r2SCAN meta-GGA run on tetragonal PdS finished: √⟨u²⟩ per Cartesian component for Pd at 298 K = 0.077 Å, √⟨u²⟩ per Cartesian component for S at 298 K = 0.076 Å
r2SCAN meta-GGA run on orthorhombic Al2 O6 Se1 (#58) finished: √⟨u²⟩ per Cartesian component for Al at 298 K = 0.057 Å, √⟨u²⟩ per Cartesian component for Se at 298 K = 0.048 Å, √⟨u²⟩ per Cartesian component for O at 298 K = 0.062 Å
r2SCAN meta-GGA run on double perovskite La₂MgZrO₆ finished: √⟨u²⟩ per Cartesian component for La at 298 K = 0.074 Å, √⟨u²⟩ per Cartesian component for Mg at 298 K = 0.070 Å, √⟨u²⟩ per Cartesian component for Zr at 298 K = 0.061 Å, √⟨u²⟩ per Cartesian component for O at 298 K = 0.085 Å
r2SCAN+U run on cubic Mn2 O7 Sc2 (#227) finished: √⟨u²⟩ per Cartesian component for Mn at 298 K = 0.050 Å, √⟨u²⟩ per Cartesian component for Sc at 298 K = 0.098 Å, √⟨u²⟩ per Cartesian component for O at 298 K = 0.070 Å
r2SCAN meta-GGA run on monoclinic C2 Li2 O4 (#14) finished: √⟨u²⟩ per Cartesian component for Li at 298 K = 0.146 Å, √⟨u²⟩ per Cartesian component for C at 298 K = 0.099 Å, √⟨u²⟩ per Cartesian component for O at 298 K = 0.123 Å
r2SCAN+U run on βII-Li₂MnSiO₄ finished: √⟨u²⟩ per Cartesian component for Li at 298 K = 0.102 Å, √⟨u²⟩ per Cartesian component for Mn at 298 K = 0.088 Å, √⟨u²⟩ per Cartesian component for Si at 298 K = 0.069 Å, √⟨u²⟩ per Cartesian component for O at 298 K = 0.085 Å
r2SCAN+rVV10 run on Cu2ZnGeTe4 (I-42m) finished: √⟨u²⟩ per Cartesian component for Cu at 298 K = 0.126 Å, √⟨u²⟩ per Cartesian component for Zn at 298 K = 0.122 Å, √⟨u²⟩ per Cartesian component for Ge at 298 K = 0.100 Å, √⟨u²⟩ per Cartesian component for Te at 298 K = 0.103 Å
r2SCAN+rVV10 run on Ho2MgSe4 (Fd-3m) finished: √⟨u²⟩ per Cartesian component for Ho at 298 K = 0.103 Å, √⟨u²⟩ per Cartesian component for Mg at 298 K = 0.110 Å, √⟨u²⟩ per Cartesian component for Se at 298 K = 0.103 Å